Calculations on CaZn2Sn2 (space group P4/nmm) with PBEsol yield a D(E) averaged from about 0.4 eV below to about 0.4 eV above E_F of 0.240 states/eV per atom.
With MACE-MPA-0 (machine-learned potential), we obtain for orthorhombic AlGa4AsP4 (space group Imm2) an average volume per atom of 21.4 Å3/atom.